Simulation summary

two-layer MoSSe stack with atomic planes S, Mo, Se, Se, Mo, S from bottom to top, in AbA AbA stacking, in-plane lattice strained +2% along both axes, site letters run upward, cations lowercase and anions uppercase
functional: rev-vdW-DF2
remark: not checked against measurements; sensitive to the choice of valence shells
energy relative to AbA BcB stacking: 73.92 meV per unit cell
interlayer spacing between the facing atomic planes: 3.801 Å